1. Al6Mn3V2Nb (Imm2): PBEsol bulk modulus B_0 176 GPa
2. Cr2WV (Fm-3m): PET-OMAD-S (machine-learned potential) bulk modulus B_0 242 GPa
3. In2Mg6Ca (P4/mmm): PBEsol bulk modulus B_0 38 GPa
4. Zn5S2Te3 (R3m): Stillinger-Weber (force field) bulk modulus B_0 88 GPa